First-principles data

Al8CO4N4 (space group P1) by r²SCAN → total magnetic moment per atom 0.0 μB/atom